First-principles data

a free-standing (001) film of 6 cation layers cut from antipolar orthorhombic (Pbca) Hf0.5Zr0.5O2, indexed on a 10.0 × 5.2 × 5.1 Å cell, Hf and Zr in alternate planes, at +3% biaxial strain, bare; one-shot HSE06 on r²SCAN+rVV10 orbitals and geometries (remark: not checked against measurements; the k-mesh can miss a band edge); ionisation energy (mean of both faces): 8.80 eV; electron affinity E_vac − EC (avg. of both sides): 3.44 eV; theoretical band-gap energy (counting any surface states): 5.36 eV
free-standing HfO2 slab (parent phase: tetragonal P42/nmc, orientation: (110), cation layers: 6), reference cell for hkl: 3.6 × 3.6 × 5.2 Å, adsorbate loading per face: 4 H2O per 26 Å²; HSE06 on r²SCAN+rVV10 geometries (remark: this method missed its lab check; some molecules are loosely bound and turn easily; sensitive to the arrangement of H; the k-mesh can miss a band edge); IP (bulk VBM, average of both sides): 7.35 eV
freestanding Hf0.5Zr0.5O2 membrane with (001) faces and 6 cation layers, derived from the polar oIII polymorph (Pca2_1), polar axis c, Hf and Zr in alternate planes, 1×2 cell, with 2 × (OH⁻ added on the positive face and H⁺ added on the negative face), doped with 2 La for Hf and 1 O vacancy per 53 Å² cell, dopants in the outermost cation layer at the polarization's negative face; one-shot HSE06 on r²SCAN+rVV10 orbitals and geometries (remark: not checked against measurements; sensitive to the arrangement of H; the k-mesh can miss a band edge); ionization potential of the positively poled surface: 7.23 eV; IE of the P⁻ face: 5.98 eV; P+ surface electron affinity: 2.20 eV; electron affinity (EA) on the face with negative polarisation charge: 0.95 eV; theoretical band-gap energy (counting any surface states): 5.03 eV
free-standing α-Al2O3(11-20) slab (corundum, R-3c) with 6 cation layers, reference cell for hkl: 4.8 × 4.8 × 13.0 Å, adsorbate loading per face: 4 HF per 36 Å²; one-shot HSE06 on r²SCAN+rVV10 orbitals and geometries (remark: not checked against measurements; some molecules are loosely bound and turn easily; sensitive to the arrangement of H; the k-mesh can miss a band edge); ionisation energy (mean of both faces): 8.89 eV; electron affinity E_vac − EC (avg. of both sides): 1.08 eV; theoretical band-gap energy (counting any surface states): 7.80 eV
free-standing ZrO2 slab (parent phase: tetragonal P42/nmc, orientation: (112), cation layers: 8), reference cell for hkl: 3.6 × 3.6 × 5.2 Å, adsorbate loading per face: 3 HF per 37 Å²; one-shot HSE06 on r²SCAN+rVV10 orbitals and geometries (remark: not checked against measurements; it may have no barrier to the lower form; sensitive to the arrangement of H; only metastable; the k-mesh can miss a band edge); ionisation energy (mean of both faces): 8.64 eV; electron affinity E_vac − EC (avg. of both sides): 2.67 eV; theoretical band-gap energy (counting any surface states): 5.98 eV
a free-standing (0001) film of 4 cation layers cut from wurtzite (P63mc) GaN, 2×2 cell, with 3 × (OH⁻ added on the positive face and H⁺ added on the negative face) per 35 Å² cell; r²SCAN+rVV10 (remark: the same calculation in HSE06 missed its lab check; sensitive to the arrangement of H; the k-mesh can miss a band edge); E_vac − E_VBM(bulk) at the positive polar surface: 5.02 eV; IP (bulk VBM, P⁻ surface): 4.33 eV
isolated slab of 5 cation layers cleaved from bulk rutile SnO2 (P42/mnm) along the (101) plane, zero adsorbate coverage; r²SCAN+rVV10 (remark: not checked against measurements; the k-mesh can miss a band edge); ionisation energy (mean of both faces): 7.53 eV; electron affinity E_vac − EC (avg. of both sides): 6.22 eV; theoretical band-gap energy (counting any surface states): 1.31 eV
isolated slab of 6 cation layers cleaved from bulk rutile TiO2 (P42/mnm) along the (100) plane, 2×2 lateral supercell (A = 54 Å²), top and bottom surfaces each carrying 3 NH3; one-shot HSE06 on r²SCAN+rVV10 orbitals and geometries (remark: not checked against measurements; sensitive to the arrangement of H; the k-mesh can miss a band edge); ionisation energy (mean of both faces): 5.71 eV
freestanding HfO2 membrane with (100) faces and 6 cation layers, derived from the polar oIII polymorph (Pca2_1), polar axis c, 1×2 cell, bare, doped with 1 La for Hf and 1 interstitial H per 51 Å² cell, dopants in the middle layers; r²SCAN+rVV10 (remark: not checked against measurements; the doped film is only metastable; the k-mesh can miss a band edge); ionization energy of the surface with the higher vacuum level: 7.67 eV; surface ionization potential on the side where the vacuum level lies lower: 7.54 eV; EA (higher-vacuum-level surface): 3.36 eV; electron affinity Eea of the termination with the lower vacuum energy: 3.23 eV; theoretical band-gap energy (counting any surface states): 4.31 eV